First-principles data

## rhombohedral Li₃V₅O₈ (space group R-3m, No. 166)
r2SCAN results
E_form: -2.50 eV atom⁻¹

## tetragonal TlAlI₄ (space group I-4, No. 82)
r2SCAN+rVV10 results
E_form: -0.75 eV atom⁻¹

## trigonal KLi₂CuMo₂O₈ (space group P-3, No. 147)
r2SCAN results
E_form: -2.05 eV atom⁻¹

## tetragonal MnSc₂O₂I₄ (space group P-4m2, No. 115)
r2SCAN+rVV10 results
E_form: -2.08 eV atom⁻¹

## tetragonal RbInTe₂ (space group I4/mcm, No. 140)
r2SCAN results
E_form: -0.91 eV atom⁻¹

## ReRuAl2 (space group P4/nmm)
r2SCAN results
E_form: -0.59 eV atom⁻¹

## monoclinic manganese(III) fluoride (space group C2/c, No. 15)
r2SCAN+rVV10 results
E_form: -2.86 eV atom⁻¹
experimental value: formation enthalpy -1071.1 kJ/mol, or -2.7753 eV/atom (298 K)

## monoclinic NbV₃O₄ (space group P2, No. 3)
r2SCAN+U results
E_form: -1.95 eV atom⁻¹

## monoclinic PdSnF₈ (space group C2, No. 5)
r2SCAN results
E_form: -1.96 eV atom⁻¹

## hexagonal CsTiBr₃ (space group P6₃/mmc, No. 194)
r2SCAN+U+rVV10 results
E_form: -1.75 eV atom⁻¹

## PaNbO4Cl2 (space group P-1), no spin
r2SCAN+rVV10 results
E_form: -2.93 eV atom⁻¹

## tetragonal ErBi₂O₄Br (space group P4/mmm, No. 123)
r2SCAN+rVV10 results
E_form: -2.25 eV atom⁻¹